Na₂Ga₂GeS₆ (space group Fdd2) | AMSET without the carriers' screening of phonons (r2SCAN's bands fitted to HSE06's, with spin-orbit coupling) | relative contribution of polar optical phonons to hole scattering in the pure crystal at 600 K 88 % | best-to-worst-axis S²σ ratio at 600 K from AMSET, at the hole concentration that maximises the best-axis S²σ 2.5 | p-type PF_max (AMSET, best axis, 600 K) 1.2 μW/(cm K²) | AMSET-predicted p-type electrical conductivity at a carrier density of 10¹⁹ cm⁻³ and T = 600 K 1 S/cm | hole drift mobility μ computed using AMSET at a carrier density of 10¹⁹ cm⁻³ and 600 K 1 cm2/V·s
Li₆In₃Sn (space group P2₁/m) | r2SCAN meta-GGA | incompressibility 31 GPa
tetragonal spinel CuCr₂O₄ | r2SCAN+U (remark: without scattering by spins) | a-axis lattice thermal conductivity κ_lat at 300 K (r2SCAN+U, phonon BTE) 6.82 W m-1 K-1 | κ_lat,b (300 K, BTE, r²SCAN+U) 6.82 W m-1 K-1 | κ_ph ∥ c (300 K, BTE, r2SCAN with Hubbard U) 6.04 W m-1 K-1 | largest principal value of the r2SCAN+U BTE lattice thermal conductivity tensor at 300 K 6.82 W m-1 K-1 | average lattice thermal conductivity of the isotopically pure crystal at 300 K (BTE, r2SCAN+U) 6.59 W m-1 K-1
SrGa₅ (space group P6/mmm) | r2SCAN meta-GGA | cell volume per atom 21 Å³ per atom